Simulation summary

## Al2VO4 (space group P-3m1)
r2SCAN+U results
net spin moment: 0.00 μB/atom

## Au3GaO4 (space group P-1)
r2SCAN results
net spin moment: 0.00 μB/atom

## Ti2Ni4P3 (space group Pm)
r2SCAN+rVV10 results
remark: the magnetic order is undecided
net spin moment: 0.03 μB/atom

## CsCoO2 (space group Fdd2)
r2SCAN+U results
net spin moment: 0.00 μB/atom

## Ni2Rh2O5 (space group C2/c)
r2SCAN+U results
net spin moment: 0.00 μB/atom

## Al2MoO5 (space group C2/m)
r2SCAN results
net spin moment: 0.00 μB/atom

## TlAgCd6O8 (space group Fm-3m)
r2SCAN results
net spin moment: 0.00 μB/atom

## GeSeS3 (space group Cmcm)
r2SCAN+rVV10 results
net spin moment: 0.00 μB/atom

## Mn3CdN (space group Pm-3m)
r2SCAN results
remark: the magnetic order is undecided
net spin moment: 2.09 μB/atom

## Mn4OsPd3 (space group I4mm)
r2SCAN results
net spin moment: 0.00 μB/atom

## stannite CuZn2InS4 (space group I-42m)
r2SCAN results
net spin moment: 0.00 μB/atom

## SrNb2O5 (space group Cmmm)
r2SCAN results
net spin moment: 0.00 μB/atom

## BaBe3O4 (space group P-62c)
r2SCAN results
net spin moment: 0.00 μB/atom

## CuGe2Sb2 (space group R-3m)
r2SCAN+rVV10 results
net spin moment: 0.00 μB/atom

## BiCu3SnS4 (space group Cm)
r2SCAN+rVV10 results
net spin moment: 0.00 μB/atom

## ZnTa2N4 (space group Pmn2_1)
r2SCAN results
net spin moment: 0.00 μB/atom